CuAu-ordered AlGaN2 (P-4m2), 1 + 1 superlattice by DFT-PBEsol -> mean electron effective mass 0.25 electron masses
Cd4SSeTe2 (Pm) by DFT-PBE -> volume 31.8 Å³ per atom
K2ClI (R-3m) by PBEsol+D3(BJ) (remark: doubtful) -> hole mass (harmonic mean over directions) 1.060 m_e
ThNCl (P4/nmm) by r2SCAN+SOC -> formation energy -2.44 eV per atom
H2CaCdO2Cl2 (P3m1), 3/3 SL by DFT-PBE -> formation energy -1.62 eV per atom
InGaTe2, freestanding sheet, bilayer, 0° twist, Te at the hollow site by PBEsol+D4 (remark: doubtful) -> electron affinity 3.91 eV
Bi2S3, freestanding sheet, bilayer, parallel stacking, S above subsurface S by HSE06+D3(BJ) -> calculated band gap 1.30 eV
chalcopyrite CdGeAs2 (I-42d) by MACE-MPA-0 (machine-learned potential) -> formation energy -0.10 eV per atom [experiment: formation enthalpy -64.8 kJ/mol]
AlB2-type TaB2 (P6/mmm) by DFT-PBEsol -> density of states within about 0.4 eV of the Fermi level 0.323 states/eV per atom
Ir2Ni2GeSi3 (Pm) by DFT-PBE -> calculated band gap 0.00 eV
Mn2RhCo (Fm-3m) by PET-OMat-S (machine-learned potential) -> volume 12.9 Å³ per atom
CsRbCa2Y2Te6 (C2/m), 2/2 SL by DFT-PBE -> density 4.162 g/cm³, mean distance to the nearest neighbour 3.143 Å, lattice constant a 17.06 Å, lattice constant b 4.751 Å, lattice constant c 24.45 Å, β of the conventional cell 90.04 °